Computed values

r2SCAN predicts that ScCo2Pt (space group P4mm) has a density of 10.31 g/cm³, a decomposition energy (negative if stable) of 57 meV per atom, a cohesive energy per atom of 5.39 eV/atom and a DOS at EF of 0.60 per eV per atom.
PBEsol+DMFT at 600 K with a fixed double counting gives ZrFeSi (space group Pnma) (double counting: fixed, bands: pbesol, kelvin: 600) a DMFT magnetic-ion character of the band-edge states (lesser of the two edge values, 0 if there is no gap or a broad band defines it) of 0.00 %.
r²SCAN+rVV10 gives InGaS (space group P3m1) a density of 5.58 g/cm³, a decomposition energy (negative if stable) of 198 meV per atom, a cohesive energy per atom of 3.24 eV/atom and a DOS at EF of 0.28 per eV per atom.
r2SCAN predicts that HfFeSi₃ (space group C222₁) has a net magnetic moment μ of 0.00 μB/atom.
r²SCAN+rVV10 predicts that MnPt₂AsF₃ (space group Imma) has a maximum on-site magnetic moment of 3.45 μB, a μ0M of 0.00 T, an absolute value of the spin polarization at EF of 0.00 % and an energy of the lowest non-ferromagnetic order relative to the ferromagnetic state of -18 meV per magnetic atom.
HSE06 gives Mg₇Zn₂Fe₂₁O₃₉N (space group Cm) a calculated smallest valence-to-conduction band separation at the same k-point of 2.16 eV.
r2SCAN gives Y₃Sc₄Rh₆B₈ (space group P6/mmm) a ΔEf of -0.82 eV/atom.
r2SCAN gives the LiGa₆As₉ (110) surface (space group F-43m) a surface energy σ of 0.45 J/m².
r²SCAN+U gives SrV₄O₁₀ (space group P-1) a ΔEf of -2.61 eV/atom.
r2SCAN predicts that Sr3YFe4Sn12 (space group Pm-3n) has a maximum on-site magnetic moment of 2.48 μB, a μ0M of 0.00 T, an absolute value of the spin polarization at EF of 0.00 % and an energy of the lowest non-ferromagnetic order relative to the ferromagnetic state of -18 meV per magnetic atom.
r2SCAN gives CoSnGe (space group P4/nmm) a density of 8.13 g/cm³, a decomposition energy (negative if stable) of 273 meV per atom, a cohesive energy per atom of 3.75 eV/atom and a DOS at EF of 0.50 per eV per atom.
r2SCAN gives CuRuO₃ (space group P2/m) a ΔEf of -0.99 eV/atom.